First-principles data

* XA-type AlCoCr$_2$, (110) facet, 8.1 Å slab: MACE-MPA-0 (machine-learned potential) specific surface energy 2.10 J m⁻²
* Ce2O3 (space group P-3m1), (0001) surface, 11.9 Å film: MACE-MPA-0 (machine-learned potential) specific surface energy 0.65 J m⁻²
* Hf2TiC3 (space group P-3m1), (10-10) surface, 11.1 Å film: PBEsol specific surface energy 4.16 J m⁻²
* δ-WN (space group P-6m2), (11-20) surface, 10.0 Å film: PET-MAD-S 1.6 (machine-learned potential) specific surface energy 1.90 J m⁻²
* α-gallium, (010) facet, 3.9 Å slab: PBE+D3(BJ) (remark: doubtful: it includes the strain energy of another functional's geometry) specific surface energy 0.79 J m⁻² [expt.: Ga (Cmce): mean surface energy = 0.77 J/m² (293 K)]
* MoW$_2$ (space group Cmmm, no. 65), (010) facet, 19.1 Å slab: PBE specific surface energy 3.66 J m⁻²
* ordered Hf$_{0.5}$Ti$_{0.5}$S$_2$ (space group Pc, no. 7), (010) facet, 18.6 Å slab: r²SCAN (remark: doubtful: it includes the strain energy of another functional's geometry) specific surface energy 0.89 J m⁻²
* ordered Mg$_{0.6}$Zn$_{0.4}$O (space group I4/mmm, no. 139), (110) facet, 4.3 Å slab: MACE-MPA-0 (machine-learned potential) specific surface energy 0.70 J m⁻²
* InGa2As2Bi (space group P3m1), (11-20) surface, 6.4 Å film: PBE specific surface energy 0.33 J m⁻²
* FeZnTe$_2$ (space group P$\bar{3}$m1, no. 164), (11$\bar{2}$0) facet, 10.4 Å slab: PBE (remark: doubtful: it includes the strain energy of another functional's geometry) specific surface energy 0.43 J m⁻²
* orthorhombic molybdenum nickel boride, (010) facet, 9.0 Å slab: r²SCAN (remark: doubtful: it includes the strain energy of another functional's geometry) specific surface energy 3.17 J m⁻²
* NiCo$_2$Fe$_3$ (space group P4/mmm, no. 123), (110) facet, 6.0 Å slab: EAM (force field) specific surface energy 1.70 J m⁻²